First-principles data

With r2SCAN meta-GGA, we obtain for TiNi4P2 in P42/mnm a lightness (L*) of 75, an a* value of -1, a b* of 2 and a colour coordinate C* (CIELAB) of 2.